Calculated properties

AM05 run on Sr2CaPt3Si6 in C2/m (remark: doubtful: it includes the strain energy of another functional's geometry) finished: enthalpy of formation = -0.75 eV atom⁻¹
DFT (PBEsol) run on CsRbLi2SnSe4 in P2 finished: enthalpy of formation = -1.02 eV atom⁻¹